compound, symmetry, experiment, method, remark, E_f [eV per atom]
N2TeZr2, P63/mmc, -, HSE06, doubtful: it includes the strain energy of another functional's geometry, -1.62
Ge3Hf4Ru8Sn, Pm-3m, -, PET-OMat-S (machine-learned potential), -, -0.61
O2Ta, P21/c, -, PBEsol, -, -2.68
Ni2Rh7, P-31m, -, LDA, doubtful: it includes the strain energy of another functional's geometry, 0.07
PdRh5Ti2, I4/mmm, -, PET-OMAD-S (machine-learned potential), -, -0.64
Co3Ni5Sn4, P3m1, -, PBEsol, -, -0.10
MoS2Se2Ta, P-6m2, -, SCAN, doubtful: it includes the strain energy of another functional's geometry, -0.92
FePtTi2, P4/mmm, -, mBEEF, -, -0.65
HgSnSeTe, P63mc, -, rev-vdW-DF2, -, -0.10
FeHfLiO6Sn, R3, -, r2SCAN, not the ground state, -2.34
Ge5S3Se2, Immm, -, LDA, doubtful: it includes the strain energy of another functional's geometry, -0.28
1T-NiTe2, -, formation enthalpy -21 kcal/mol (298 K), rVV10, -, -0.18
C4N5S3, P-1, -, r2SCAN+D3(BJ)-ATM+SOC, doubtful: it includes the strain energy of another functional's geometry, 0.30
In5GaAs6, P3m1, -, PET-OMAD-S (machine-learned potential), -, -0.20
FeInY, C2/m, -, r2SCAN, -, -0.18
PtS3SeW, Pm, -, r2SCAN+rVV10, -, -0.43